DFT results

At the HISS level, Hf2PtS2Se4 in No. 156 shows a calculated minimum vertical band gap of 2.080 eV.

At the SevenNet-0+D3(BJ) (machine-learned potential) level, GaIn3As3Sb in No. 156 shows a lowest zone-centre optic mode frequency (negative when imaginary) of 26.55 1/cm.

According to DFT (LDA), SnSe in Fmm2 (at 1 GPa) has a density of states N(E) averaged over approximately EF ± 0.2 eV of 0.104 states/eV per atom and a mean carrier speed at the Fermi energy of 5.577 10⁵ m/s.

At the DFT (LDA) level, CuSnAsTe in No. 160 shows an atomic volume of 26.1 Å3/atom.

At the DFT-PBEsol level, CoPtAl2 in No. 26 shows a density of states N(E) averaged over approximately EF ± 0.2 eV of 0.588 states/eV per atom, a modulus of rigidity (Hill average) of 55.58 GPa, a Young's modulus (Voigt–Reuss–Hill average) of 150.0 GPa, a Poisson's ratio (Hill) of 0.349, a longitudinal wave velocity of the polycrystalline aggregate of 5.030 km/s and a polycrystalline transverse sound velocity of 2.420 km/s.

At the DFT-HSE06 level, Ta3VGa4 in No. 8 shows an atomic volume of 15.8 Å3/atom.

At the r2SCAN+SOC level, MgZn4S3Te2 in R3m (remark: doubtful: it includes the strain energy of another functional's geometry) shows an enthalpy of formation of -0.81 eV atom⁻¹.

At the MACE-MPA-0 (machine-learned potential) level, Sc6Cr2InS3 in No. 12 (remark: not the ground state) shows an atomic volume of 20.3 Å3/atom.

According to MACE-MPA-0 (machine-learned potential), PbCdSn2Te4 in P2/m has a lowest zone-centre optic mode frequency (negative when imaginary) of 22.49 1/cm.

According to DFT-r2SCAN, SrCaY2Au4Zn4 in No. 12 has a density of states N(E) averaged over approximately EF ± 0.4 eV of 0.580 states/eV per atom, a modulus of rigidity (Hill average) of 23.79 GPa, a Young's modulus (Voigt–Reuss–Hill average) of 63.82 GPa, a highest Γ-point phonon frequency of the simulation cell of 189.0 1/cm, a SrYAu2Zn2–CaYAu2Zn2 mixing energy (P-3m1 endmembers as reference) of 4.605 meV atom⁻¹ and a Poisson's ratio (Hill) of 0.341.

At the WC level, MgCd2ZnS4 in R3m shows a hole conductivity effective mass (directional harmonic mean) of 0.442 mₑ.

At the optPBE-vdW level, Ba2YAuO6 in No. 225 shows an atomic volume of 15.2 Å3/atom.

At the r2SCAN+D3(BJ) level, Mg5ZnSe6 in No. 8 shows a hole conductivity effective mass (directional harmonic mean) of 0.553 mₑ and a MgSe–ZnSe mixing energy (R3m endmembers as reference) of 8.755 meV atom⁻¹.

At the GFN1-xTB (tight binding) level, GaAl4As5 in I-4 shows a lowest zone-centre optic mode frequency (negative when imaginary) of 79.92 1/cm.

According to rVV10, W2SnMoS8 in No. 156 has an atomic volume of 19.6 Å3/atom.

According to PBEsol+DMFT, Ti4CuAg in No. 123 has a calculated bandgap energy of 0.00 eV.